DFT results

With DFT-r2SCAN, we obtain for Sr2BiAsO2Te3 (Cm, monoclinic) a hole effective mass (harmonic mean over directions) of 0.248 m_e. Calculations on BaSr2O3 (Immm, orthorhombic) (Imm2-ordered) with DFT-r2SCAN yield a relative energy E_rel (reference: Immm ordering) of 0.000 meV/atom. With DFT-PBEsol, we obtain for CdHg4SeTe4 (Imm2, orthorhombic) (-3% (001) biaxial strain) a strain-induced change in total energy of 7.757 meV/atom and a ⟨σ∥⟩ (tension positive) of -1.272 GPa. With rev-vdW-DF2, we obtain for SiSSe (P21/c, monoclinic) (+1% [001] uniaxial strain) a strong-absorption edge at α = 10 × 10⁴ cm⁻¹ of 3.184 eV, an optical reflectivity at a wavelength of 589 nm of 21.82 %, a RI at 589 nm of 2.753, an extinction coefficient κ (λ = 589 nm) of 0.000, a RI at 193 nm of 2.434 and an extinction coefficient κ (λ = 193 nm) of 1.811. With HSE06+BSE, we obtain for Cs3SbF6 (R3, rhombohedral) (lattice fixed to that of Rb3SbF6) a binding energy Eb of the lowest-energy direct exciton of 1.645 eV, an energy of the first bright exciton of 4.355 eV and an index of refraction n at a wavelength of 589 nm accounting for electron-hole attraction of 1.733. Calculations on indium monosulfide (Pnnm, orthorhombic) (+3% strain along the [100] axis, no transverse cell relaxation) with GLLB-SC yield a calculated Eg of 3.0 eV. Measurements on unstrained InS (orthorhombic, Pnnm) find a band gap of 2.07 eV (4.2 K). With DFT-r2SCAN, we obtain for Pu2O2S (P-3m1) (+1.6% uniaxial strain along [0001]) a total magnetic moment per atom of 2.0 μB/atom. Calculations on PtTaSe4 (C2/m, monoclinic) with rev-vdW-DF2 yield a formation energy from the elements of -0.5 eV atom⁻¹. Calculations on RbCu2Zn2As3 (P-4m2, tetragonal) with PET-OMat-S (machine-learned potential) yield a Hill shear modulus of 15.69 GPa, a modulus of elasticity (Hill average) of 41.19 GPa, an elastic stiffness constant C11 of 64.02 GPa, an elastic stiffness constant C12 of 22.11 GPa, an elastic stiffness constant C13 of 27.02 GPa and an elastic stiffness constant C33 of 49.96 GPa. Calculations on V4PbC2As (P-6m2, hexagonal) with DFT-PBEsol yield a bulk modulus B of 177 GPa. Calculations on Nb4Ni3Ir5 (Pm, monoclinic) with DFT-PBEsol yield a volume per atom of 14 A^3/atom. With DFT-HSE06, we obtain for TaMnPd6 (P-6m2, hexagonal) a total magnetic moment per atom of 0.6 μB/atom.